DFT results

According to DFT-LDA, the (100) surface of La3Sn7 (Cmmm) (6.8 Å film) has a DOS near E_F (about ±0.2 eV) of 0.666 states/eV per atom.
According to GGA-PBE, a neutral vacant Zn site (site 1 of 3) in trigonal CdZn3O4 (#156) (32 atoms per supercell) has an average outward displacement of the defect's nearest neighbors of 0.206 Å and a maximum host-atom displacement Δr_max of 0.237 Å.